Computed values

GGA-PBE predicts that TlBiF4 [P-421m] has a hole effective mass (harmonic mean over directions) of 0.922 m_0.

LDA gives CdRbCl₃ [Pm-3m] (remark: doubtful) a hole effective mass (harmonic mean over directions) of 0.511 m_0.

GGA-PBE gives AlYSc₂Si₄O₁₄ [C2] (remark: doubtful) a hole effective mass (harmonic mean over directions) of 2.913 m_0.

r²SCAN gives a sheet of Sb2AsPO8 (remark: doubtful) a hole effective mass (harmonic mean over directions) of 0.876 m_0.

GGA-PBE gives Al₆AsP₅ [P31m] a hole effective mass (harmonic mean over directions) of 0.407 m_0, a G_VRH of 44.23 GPa, a Young's modulus (Voigt–Reuss–Hill average) of 112.0 GPa, a highest phonon frequency at q = 0 for the cell used in the calculation of 426.0 1/cm and a formation energy referenced to the P63mc phases of AlP and AlAs of 2.353 meV per atom.

PW91 predicts that Rb₂SBr₃I₃ [R3m] has a hole effective mass (harmonic mean over directions) of 0.846 m_0.

WC gives In3Al3P2As4 [C222] a hole effective mass (harmonic mean over directions) of 0.128 m_0.

revPBE gives InGaO₃ [R3c] a hole effective mass (harmonic mean over directions) of 1.568 m_0.